{"compound": "a-InGaZnO₄", "system": "O atom (bonded to 1 In and 2 Ga at 1.83 to 2.16 Å), defect-free quenched configuration #5", "method": "r2SCAN with semicore states", "remark": "such values missed their lab check; a learned potential made the glass", "¹⁷O quadrupole coupling constant (C_Q) [MHz]": 5.74}
{"compound": "amorphous Ta₂O₅ surface bearing 4.7 OH groups per nm²", "system": "reaction Hf(NEtMe)4 → Hf(NEtMe)3* + NEtMe* (Hf(NEtMe)4 = tetrakis(ethylmethylamido)hafnium), in-plane cell area 1.27 nm²", "method": "r2SCAN+rVV10", "remark": "one patch of a glass that a learned potential made; other bonds change too; the slab has a lower form", "qB(reacting Ta, TS) from Bader charge analysis [e]": 3.02, "qB(reacting O, TS) from Bader charge analysis [e]": -1.29, "qB(reacting Hf, TS) from Bader charge analysis [e]": 2.47, "qB(reacting N, TS) from Bader charge analysis [e]": -1.25}
{"compound": "gas-phase electron-impact dissociative ionization AlCl₃(OH₂) + e⁻ → H₂O⁺ + AlCl₃ + 2e⁻", "method": "r2SCAN-D4//ωB97X-D3(BJ)", "remark": "not checked against measurements", "thermochemical reaction threshold ΔE(0 K) [eV]": 13.49}
{"compound": "4H-carborundum", "system": "B–C defect pair (B_Si–Cᵢ), 4H polytype, charge -1, on the Si site with 4 C at 1.88 to 1.89 Å, atom: B with 3 C at 1.48 to 1.61 Å, part of the defect", "method": "r2SCAN", "B Bader charge q (ground state) [e]": 1.88}
{"compound": "W (110), bare", "system": "reaction SiH2I2 → SiH2I* + I* at a full inhibitor layer of butanethiol (bound by BuSH → C4H9* + S* + ½ H2; 2.7 per nm²), surface cell area 1.48 nm², p = 10 Pa", "method": "transition-state theory on optB88-vdW//r2SCAN+rVV10", "remark": "not checked against measurements; from a constrained structure, not a true saddle; other bonds change too; the inhibitors move aside, over an unknown barrier; the top may be a constrained point on the way into the layer; with estimated vibrations", "log10 of the backward rate constant (s⁻¹) at 400 °C": -12.7}
{"compound": "hydroxylated α-Al2O3(0001), with 15.3 bridging OH per nm²", "system": "ordered monolayer of the silanetriol C4H12O3Si (O-H* + R-Si(OH)3 → O-Si(OH)2R* + H2O, R = butyl), 5.11 molecules per nm², 1 per cell", "method": "rev-vdW-DF2", "remark": "this kind of calculation missed its lab check; such tilts were far too large; the silanes aren't cross-linked", "inclination of the molecular tails to the surface normal [degrees]": 8}
{"compound": "amorphous InGaZnO_x (In/Ga/Zn molar ratio 4/1/1)", "system": "In atom (neighbours O at 2.05, 2.11, 2.14, 2.23 and 2.26 Å; nearest metal In at 3.14 Å; 2.35 Å from the defect) at an O vacancy (charge +1; the missing O was bonded to 4 In; nearest metals In at 2.2 Å, In at 2.2 Å, In at 2.3 Å, In at 2.7 Å and In at 3.8 Å)", "method": "HSE06 on r2SCAN geometries", "remark": "a learned potential made the glass; it may ionize in a larger cell; this form is never the stable one in HSE06", "integrated s spin density within the atom's PAW sphere [electrons]": 0.014, "p component of the local spin magnetization in the PAW sphere [electrons]": 0.008, "atomic d spin population ρd within the PAW radius [electrons]": 0.004}
{"compound": "elemental silicon", "system": "substitutional Mo impurity, charge-neutral, N↑ − N↓ = 2", "method": "PBEsol (partly with r2SCAN force constants) + T-matrix and Boltzmann transport", "remark": "the same calculation in r2SCAN missed its lab check; leaves out scattering by the defect's spin or reorientation; rough, as it's largely extrapolated to long waves; from a small supercell, whose images affect the defect strongly", "κph (T = 300 K, n_def = 1 × 10²¹ cm⁻³) [W/(m·K)]": 21.2}
{"compound": "hydrogenated amorphous silicon carbonitride (SiCN:H) with 21% H (modelled as Si46N32C26H28)", "system": "reaction Si-C + NH3 → Si-NH2 + H-C of one molecule with one Si-C bond, at one 1.91 Å bond picked as typical, with the attacked Si bonded to 2 N and 2 C, and the leaving C to 4 Si at angles of 98°, 118° and 137° to the bond", "method": "transition-state theory on r2SCAN+rVV10", "remark": "not checked against measurements; the glass is a bond-switching model; no tunnelling or back reaction", "common logarithm of the preexponential factor A in s⁻¹ (T = 25 °C, zero-point contribution included)": 12.7, "common logarithm of the preexponential factor A in s⁻¹ (T = 400 °C, zero-point contribution included)": 11.8, "common logarithm of the preexponential factor A in s⁻¹ (T = 900 °C, zero-point contribution included)": 11.5}
{"compound": "gaseous BCl2(NEt2)", "system": "name: dichloro(diethylamino)borane", "method": "B2GP-PLYP-D3(BJ)//ωB97X-D3(BJ)", "remark": "not checked against measurements", "adiabatic ionization energy (AIE) [eV]": 8.90}
{"compound": "Si-Ge bond breaking by H2O in the water-solvated SiH(GeH₃)F-GeH₃ cluster model of SiGe", "system": "in neat water with 3 additional explicit waters, associative route", "method": "LC-ωPBE-D3(BJ)/SMD//B3LYP-D4", "remark": "this method missed its lab check; in ωB97M-V/SMD it lies below a neighboring minimum, so is no barrier from that side", "free energy of TS1 with respect to the isolated reactants at 25 °C (Si–O formation with 2 H transfers) [kJ/mol]": 63.2, "relative Gibbs energy of the third transition state (hydrogen transfer, 25 °C, separated reactants = 0) [kJ/mol]": 72.5}
{"compound": "dissociative electron capture by gaseous CH₃F to give CH₂F + H⁻", "method": "B2GP-PLYP-D3(BJ)//ωB97X-D3(BJ)", "remark": "not checked against measurements", "thermochemical reaction threshold ΔE(0 K) [eV]": 3.69}